Computed values

combined attack of H₃PO₄(aq) and H₃O⁺(aq) that cleaves the Si–N bond in silicon nitride modeled as the cluster Si(OH)₃-NHSi(OH)₃, 1 M pre-complexed etchant, +3 explicit H2O, associative route / PBE0-D3(BJ)/SMD//B3LYP-D4 (remark: this method missed its lab check; the change with temperature is unreliable; ωB97M-V's Si-N barriers are far below those from measured etch rates) / log10(k_Eyring/s⁻¹) per bond at 80 °C with 1 mol/L pre-associated etchant: 4.6 / log10(k_Eyring/s⁻¹) per bond at 160 °C with 1 mol/L pre-associated etchant: 3.8
the aqueous cleavage of the Si-H bond of SiH2(GeH3)-H (a cluster model of SiGe) by water (helped by H3PO4), 3 further explicit waters, etchant at 1 mol/L, direct path with no adduct / r²SCAN-D4/SMD//B3LYP-D4 (remark: this method missed its lab check; the change with temperature is unreliable) / log10 of the per-bond transition state theory rate in s⁻¹ at 80 °C in 1 M etchant: -6.3 / log10 of the per-bond transition state theory rate in s⁻¹ at 160 °C in 1 M etchant: -4.5